Calculated properties

Q: What does r2SCAN give for Ca2Au5Ga2 [P4/mmm]?
A: The mean Bader effective charge QB of Ca is 1.46 e, the mean Bader effective charge QB of Au is -0.70 e and the mean Bader effective charge QB of Ga is 0.29 e.

Task: estimate the r2SCAN result for BaCu₂Sn₂ [C2/m].
Answer: 5p orbital population per Sn atom (occupied states) 3.3 and occupied Sn 5p band center relative to the Fermi level -2.45 eV

Task: estimate the r2SCAN+rVV10 result for LiSrTeBr [R-3m].
Answer: mean Bader effective charge QB of Li 0.88 e, mean Bader effective charge QB of Sr 1.54 e, mean Bader effective charge QB of Te -1.61 e and mean Bader effective charge QB of Br -0.81 e

Q: What does r2SCAN give for TiZn [P4/mmm]?
A: The calculated band gap Eg is 0.0 eV.

Q: What does r2SCAN shifted to the HSE06 gap give for TlBi(CO₃)₂ [C2/c]?
A: The n(589 nm) at 21° from c is 1.85, the refractive index at 589 nm for light polarized along b is 1.96 and the real part of the refractive index at 589 nm with the electric field 45° off the a axis is 2.01.

Task: estimate the r2SCAN result for PdAu₃In₃Sn₃ [P3m1].
Answer: bare plasma frequency ωpl 6.04 eV, rms Fermi velocity ⟨v_F²⟩^(1/2) 9.78 ×10⁵ m/s, ρ0λ product 13.7 ×10⁻¹⁶ Ω m², ωp,min 3.91 eV, largest principal value of ωp 6.87 eV and resistivity–mean free path product along the best axis 10.6 ×10⁻¹⁶ Ω m²

Q: What does r2SCAN+U give for Cs2SrNiF6 [Fm-3m]?
A: The average nickel spin moment with its induced spin polarisation included is 2 Bohr magnetons.

Task: estimate the r2SCAN result for CaIr2Ga9 [P6/mmm].
Answer: C_abs/V of a small sphere in water (400–700 nm) 8.6 μm²/μm³ and C_abs/V of a small sphere in water (700–1350 nm) 2.6 μm²/μm³

Task: estimate the r2SCAN result for Ca₃AgGa₂ [P4/mmm].
Answer: Ga-site Vzz -0.40 ×10²¹ V/m², asymmetry parameter of the electric field gradient at Ga 0.00, unsigned quadrupole coupling constant (QCC) of Ga 1.66 MHz and highest NQR transition frequency for Ga 0.832 MHz

Q: What does r2SCAN give for Sc4Sb2PS [P2/m] (remark: metallic, and in good metals electrons carry most of the heat)?
A: The bulk-to-shear modulus ratio is 1.58, the longitudinal elastic wave velocity (vl) is 5.76 km/s, the transverse elastic wave velocity vt is 3.37 km/s, the Debye sound velocity vD is 3.74 km/s, the Debye characteristic temperature is 400 K and the minimum lattice thermal conductivity is 0.90 W/(m K).

Task: estimate the r2SCAN result for Y₄CuPSe₂ [P2/m].
Answer: DOS(EF) 0.54 per eV per atom

Q: What does HSE06 give for BaNd₂S₄ [Pnma] (remark: 4f levels left out)?
A: The calculated minimum direct band gap is 2.46 eV.